First-principles data

[HSEsol] tantalum monosulfide [P6₃/mmc]: electronic DOS in a window of about ±0.2 eV centered on the Fermi energy = 0.448 states/eV per atom, mean Fermi speed = 8.276 10⁵ m/s
[r2SCAN+D3(BJ)] Ti₂VSSe₅ [P3m1]: electronic DOS in a window of about ±0.2 eV centered on the Fermi energy = 0.343 states/eV per atom, spin polarization P close to the Fermi level = 52.78 %, largest on-site spin moment = 1.368 μ_B
[DFT (LDA)] ZrNb₂Ti₃Ge₂Si [Amm2], under biaxial strain of -1.2% in the (010) plane: electronic DOS in a window of about ±0.2 eV centered on the Fermi energy = 0.377 states/eV per atom
[DFT-HSE06] Ag₂CuIn₂ [I4mm]: electronic DOS in a window of about ±0.2 eV centered on the Fermi energy = 0.253 states/eV per atom
[DFT-r2SCAN] FeNi₂Ga [P4/mmm]: electronic DOS in a window of about ±0.2 eV centered on the Fermi energy = 0.491 states/eV per atom, mean Fermi speed = 4.030 10⁵ m/s, spin polarization P close to the Fermi level = -27.57 %, largest on-site spin moment = 2.983 μ_B
[MVS] 1T-niobium disulfide [P3̄m1], uniaxial strain ε = +2% along [112̄0]: electronic DOS in a window of about ±0.2 eV centered on the Fermi energy = 0.622 states/eV per atom, mean Fermi speed = 4.421 10⁵ m/s
[rev-vdW-DF2] Hf₃S₃Se₂Te [P3m1]: electronic DOS in a window of about ±0.2 eV centered on the Fermi energy = 0.207 states/eV per atom
[DFT-r2SCAN] tetrataenite (NiFe): electronic DOS in a window of about ±0.2 eV centered on the Fermi energy = 0.605 states/eV per atom, mean Fermi speed = 5.308 10⁵ m/s, spin polarization P close to the Fermi level = -56.00 %, largest on-site spin moment = 2.953 μ_B; vs measured: Fe0.5Ni0.5 (alloy, Fm-3m): ordered moment 2.6 μB (for Fe, neutron diffraction and magnetometry)
[DFT-r2SCAN] LaAuZn₂Si [Imm2], uniaxial strain ε = +1.2% along [100]: electronic DOS in a window of about ±0.2 eV centered on the Fermi energy = 0.338 states/eV per atom, strain energy per atom = 0.851 meV atom⁻¹, σ_uniaxial (tensile > 0) = 1.333 GPa
[TPSS] ruthenium monophosphide [Pnma], P = 4 GPa: electronic DOS in a window of about ±0.2 eV centered on the Fermi energy = 0.535 states/eV per atom
[DFT-HSE06] RhCo₅ [P6̄2m] (remark: doubtful: it relaxed to a cell whose proportions differ from the given one's by over 8%): electronic DOS in a window of about ±0.2 eV centered on the Fermi energy = 0.439 states/eV per atom, spin polarization P close to the Fermi level = -46.88 %, largest on-site spin moment = 2.117 μ_B
[DFT-r2SCAN] Ta₃Pd₂ [I4/mmm], under biaxial strain of -1.5% in the (100) plane: electronic DOS in a window of about ±0.2 eV centered on the Fermi energy = 0.664 states/eV per atom, strain energy per atom = 3.907 meV atom⁻¹, half-trace of the in-plane stress tensor (compression negative) = -2.511 GPa
[SCAN] Mo3Ru2Cu3 [R32]: electronic DOS in a window of about ±0.2 eV centered on the Fermi energy = 0.583 states/eV per atom
[DFT (LDA)] SnPb₆Si [Amm2]: electronic DOS in a window of about ±0.2 eV centered on the Fermi energy = 0.505 states/eV per atom
[sX-LDA] NiAs-type IrSn [P63/mmc], at 12 GPa: electronic DOS in a window of about ±0.2 eV centered on the Fermi energy = 0.277 states/eV per atom, mean Fermi speed = 10.24 10⁵ m/s
[r2SCAN-L] ScPt5In2 [I4/mmm], -1.5% biaxial strain in the (001) plane: electronic DOS in a window of about ±0.2 eV centered on the Fermi energy = 0.293 states/eV per atom